Simulation summary

r2SCAN predicts that NbMo2O6 (P42/mnm) ((100) in-plane biaxial strain of -3%) has a density of states within about 0.4 eV of the Fermi level of 0.347 states/eV per atom, an energy relative to the unstrained cell of 18.26 meV/atom and a mean in-plane stress, positive in tension of -8.276 GPa.
SevenNet-0+D3(BJ) (machine-learned potential) predicts that UBi2O6 (P-3m1) ((0001) in-plane biaxial strain of +3%) has a volume of 14 Å³/atom.
PBEsol predicts that La3SiN (Cmcm) has a volume of 24 Å³/atom.
PBEsol gives NiVO4 (P2/c) (at 6 GPa) a magnetic moment of 0.1 μB/atom.